Computed values

BEEF-vdW run on InGa3Te10 (Cm) (remark: doubtful: it includes the strain energy of another functional's geometry) finished: energy of mixing from Ga2Te5 and In2Te5 in the Cmc21 structure = 3.929 meV/atom